Calculated properties

[r²SCAN+D4] CCl2N2S2 (space group Cmme): formation energy = 0.08 eV per atom